First-principles data

DD-RSH-CAM gives an Au substitutional on In in InAlP2 in P-4m2 (remark: spin-orbit coupling matters here, and is left out; less sure for a partly filled d or f shell) a (+1/0) defect level above the top of the valence band of 0.30 eV, a (+1/0) defect level below the bottom of the conduction band of 2.07 eV, a (0/-1) defect level above the top of the valence band of 0.70 eV, a (0/-1) defect level below the bottom of the conduction band of 1.68 eV, a (-1/-2) defect level above the top of the valence band of 1.30 eV and a (-1/-2) defect level below the bottom of the conduction band of 1.08 eV. RPBE gives Ru diffusion along the coincidence interface of Cu(111) with N-terminated WC-type TaN(0001) (matched at 4:3 surface cells, rotated by 30°, TaN strained by -0.6% and -0.6%) (remark: the same calculation in r2SCAN missed its lab check; an idealized interface) an E_m of the Ru–vacancy complex on Cu sites, ∥ [-101] of 1.08 eV and an E_m of the Ru–vacancy complex on Cu sites, ∥ [1-21] of 1.08 eV. TASK on r²SCAN geometries gives GaAs (F-43m) with B replacing 1.56% of the Ga atoms (3.4×10²⁰ cm⁻³) (neutral dopants arranged periodically, fixed undoped r2SCAN cell, without spin-orbit interaction) (remark: not checked against measurements) a conduction band energy at the L point with respect to the CBM in the pristine host of 0.338 eV and a shift of the L-point conduction band valley relative to E_C after doping of 0.033 eV. r²SCAN+rVV10 gives a shorted capacitor of polar (Pca21) ZrO2 (001) between Ir(111) electrodes (8 cation planes thick, fcc Ir strained to fit the film, abrupt single-domain model, polarization counted from cubic fluorite) (remark: not checked against measurements; the electrode is strained by up to 6.2%) an out-of-plane electric field E_z inside the film (negative if antiparallel to P) of -0.2 MV/cm. r²SCAN+rVV10 predicts that an isolated GeO2(100) slab of 2 cation planes built from the α-PbO2-like Pbcn phase (4.3 x 5.3 x 4.8 Å reference cell for hkl, uncovered surfaces) (remark: not checked against measurements; the film left that phase as it relaxed, and what it became depends on the search) has a d_1,2 (cation layers numbered from the surface, mean of both surfaces) of 1.983 Å. harmonic transition-state theory on r²SCAN+rVV10//rev-vdW-DF2 gives the reaction MoO2(acac)2* → MoO(acac)2* + O* on Mo(110) precovered with 9.1 NH per nm² (1.75 nm² cell, acac: acetylacetonate) (remark: the same calculation in rev-vdW-DF2 missed its lab check on clean surfaces' barriers; the layer rearranges into a higher form than its reference, and a lower one may exist; the layer has a lower arrangement that the search missed; the barrier may be too high, as the path starts above the reactants' lowest state; may be too fast, as any rise to the separated fragments isn't counted) a log10 k_f(200 °C) in s⁻¹ of -12.2, a log10 k_f(300 °C) in s⁻¹ of -7.7 and a log10 k_f(400 °C) in s⁻¹ of -4.6. DD-r²SCAN gives the Ge–F complex (Ge_Si–F_O) in alpha-quartz silicon dioxide (most favourable atomic arrangement for each defect charge) (remark: the supercell may bias an open shell's anisotropy; not checked against measurements) a P_min (q = 0), lowest principal value of the elastic dipole tensor P_ij (P > 0 for expansion) of 2.3 eV, an intermediate eigenvalue of the elastic dipole tensor in charge state 0 (positive for lattice expansion) of 4.3 eV and a highest principal component of the elastic dipole tensor, P_max (charge state 0, positive for expansion of the host) of 7.6 eV. PBEsol predicts that Mg at the Σ9 (221)[1-10] symmetric tilt grain boundary in fcc Rh (1.15 solute atoms per nm²) (remark: the same calculation in r2SCAN missed its lab check) has a lowest segregation energy E_seg,min with respect to the most stable solute site in bulk Rh (negative if bound) of -0.17 eV.